* AlCu (110) in No. 123, 4.0 Å film: DFT (LDA) (remark: doubtful: it includes the strain energy of another functional's geometry) E_surf 1.72 J m-2
* SrAu2Se4 in I41/a, neutral Au vacancy, 28-atom cell, from the pure elements: DFT (LDA) defect formation enthalpy ΔH_f 1.74 eV
* stishovite (SiO2) in No. 136, (001)-oriented surface, 4.0 Å film: BKS (force field) E_surf 4.51 J m-2 [lab value: SiO2 (phase not stated): mean surface energy = 0.2577 J/m² (powder, filler surface in air, sum of dispersion and polar components, gravimetric wetting measurement)]
* Sc2CS (11-20) in No. 156, 5.6 Å film: DFT (PBE) VBM depth below vacuum 3.50 eV
* ordered In0.5Al0.5N (100) in No. 31, 9.9 Å film: DFT (PBEsol) E_vac − E_CBM 4.25 eV
* AlGa5As6 in Cm, (010) surface, 12.2 Å film: HSE06@PBE E_vac − E_CBM 3.77 eV
* B33 ZrNi (010), 20.0 Å film: DFT (PBE) average nearest-neighbor distance ⟨d_NN⟩ 2.647 angstrom, slab thickness d between the centres of the outermost atoms 17.64 angstrom, shortest interatomic distance d_min 2.600 angstrom
* Ge2As2Te5 in No. 164, neutral vacant As site, 36-atom cell, from the pure elements: DFT (LDA) (remark: doubtful: it includes the strain energy of another functional's geometry) defect formation enthalpy ΔH_f 0.93 eV